At the scalar-relativistic ωB97M-V level, a pair of neutral Ir and Pt atoms in vacuum (lowest electronic state found, relative to the separate atoms) (remark: not checked against measurements) shows an interatomic potential energy U(r) at r = 1 Å of 317.8 eV.

At the scalar-relativistic Hartree-Fock level, a pair of neutral Fe and Cd atoms in vacuum (lowest electronic state found, relative to the separate atoms) (remark: not checked against measurements) shows an interatomic potential energy U(r) at r = 0.7 Å of 591.1 eV, an interatomic potential energy U(r) at r = 0.8 Å of 354.5 eV, an interatomic potential energy U(r) at r = 0.9 Å of 225.6 eV, an interatomic potential energy U(r) at r = 1 Å of 148.4 eV, an interatomic potential energy U(r) at r = 1.1 Å of 99.41 eV and an interatomic potential energy U(r) at r = 1.2 Å of 67.78 eV.